Computed values

We ran DFT (r2SCAN) on Be1 Te3 Zn2(101) surface in Cc, #9 and found that its specific surface energy is 0.35 J/m².
We ran r2SCAN+rVV10 on Bi1 S3 Sb1 in R3m, #160 and found that its ρ is 5.61 g cm⁻³, its energy relative to competing phases is 59 meV/atom and its atomisation energy per atom is 3.22 eV per atom.